DFT results

At the B3LYP-D4/C-PCM with 12 explicit outer waters level, [MoF2(OH)4]²⁻ in aqueous solution (spin-1 octahedral complex) shows a ⟨d(Mo–F)⟩ of 2.058 Å, an average Mo–O distance to the hydroxo ligands of 2.012 Å, a number of hydrogen bonds donated to outer-sphere water molecules of 4 and a number of hydrogen bonds accepted from outer-sphere water molecules of 9. At the rev-vdW-DF2 level, an adlayer of acac on Si-terminated CoSi2(111) (1.49 nm² cell, acac: acetylacetonate) shows a φ (coverage 2.7 nm⁻²) of 2.97 eV, a layer-averaged Bader charge of the adsorbates at a surface density of 2.7 nm⁻² of -1.16 e, a φ (coverage 3.4 nm⁻²) of 2.62 eV and a layer-averaged Bader charge of the adsorbates at a surface density of 3.4 nm⁻² of -1.16 e.